monoclinic HfO2, Ni substitutional on Hf, spin state with total moment 2 μB for defect charge 0 and 1 μB for defect charge -1; HISS (remark: the spin is unsure); ΔQ (0/-1) 3.59 amu^½ Å; maximum ionic displacement between the 0 and -1 charge states 0.18 Å